Formula  Space group  Theory  Result
Ga5AuMg6  No. 65  r²SCAN  wavelength (dip in reflectance) 460 nm; reflectance (dip in reflectance) 57 %
C11H8Cl2CuN2O  No. 2  r²SCAN+rVV10 shifted to the HSE06 gap  refractive index at 589 nm (at 40° from a) 1.70; refractive index at 589 nm (at 31° from b) 1.99; refractive index at 589 nm (at 21° from c) 2.02
RuPb2O5  No. 107  HSE  calculated band gap 2.14 eV
Hg2As3Br  No. 15  r²SCAN+rVV10  elastic constant (C44) 20.5 GPa; elastic constant (C55) 22.1 GPa; elastic constant (C66) 38.1 GPa; elastic constant (C15) -14.9 GPa; elastic constant (C25) -7.7 GPa; elastic constant (C35) -1.0 GPa